Calculated properties

single adatom of Co on Ta(110) with one quarter of its top-layer sites taken by W; transition-state theory on PBEsol with r2SCAN+rVV10's prefactor (remark: not checked against measurements; functionals disagree on its spin; the added element's arrangement is assumed); hopping rate per path in the easiest direction at 25 °C 0.0058 s⁻¹; hopping rate per path in the easiest direction at 100 °C 5.3 s⁻¹; hopping rate per path in the easiest direction at 250 °C 12000 s⁻¹; hopping rate per path in the easiest direction at 400 °C 910000 s⁻¹
a single Mg adatom on Al(100); transition-state theory on RPBE with r2SCAN+rVV10's prefactor (remark: the same calculation in r2SCAN+rVV10 missed its lab check on barriers); hopping rate per path in the easiest direction at 25 °C 460000 s⁻¹; hopping rate per path in the easiest direction at 100 °C 1.3e+07 s⁻¹; hopping rate per path in the easiest direction at 250 °C 5.9e+08 s⁻¹; hopping rate per path in the easiest direction at 400 °C 4.9e+09 s⁻¹